formula & symmetry & functional & result \\
\hline
Li₂HgS₂ & P4̄m2, No. 115 & r2SCAN+rVV10 & density ρ 4.78 g/cc; cohesive energy per atom 2.94 eV per atom \\
Ti₃AuB₄ & P6̄m2, No. 187 & r2SCAN & density ρ 7.42 g/cc; ΔE vs. competing phases 61 meV atom⁻¹; cohesive energy per atom 6.17 eV per atom; total DOS at the Fermi energy 0.47 per eV per atom \\